r2SCAN meta-GGA run on a-InGaZnO4, Ga atom (bonded to 4 O at 1.82 to 1.87 Å) (the higher in coupling of 2 such), melt-quench model no. 7, without defects (remark: such values missed their lab check; a learned potential made the glass; the sign means little, as η is near 1) finished: ⁷¹Ga quadrupolar coupling constant C_Q = 15.4 MHz, η (EFG) = 0.97